BiInSr (#62), (101) face
functional: r²SCAN+rVV10
γ_surf: 0.62 J/m²

CoNbRu (#74), (010) face
functional: DFT (r2SCAN)
γ_surf: 2.66 J/m²

CdMg7S24Zn16 (#6), (010) face
functional: DFT (r2SCAN)
γ_surf: 0.49 J/m²

Nb3W (#225), (111) face
functional: r²SCAN+rVV10
γ_surf: 3.07 J/m²

IrRe (#187), (0001) face
functional: DFT (r2SCAN)
γ_surf: 2.98 J/m²

Au2In2Sr (#62), (101) face
functional: DFT (r2SCAN)
γ_surf: 0.78 J/m²

Cr5Si (#65), (100) face, no spin
functional: DFT (r2SCAN)
γ_surf: 3.14 J/m²

MoSi2-type Hf2Cu (I4/mmm), (110) surface
functional: DFT (r2SCAN)
γ_surf: 2.09 J/m²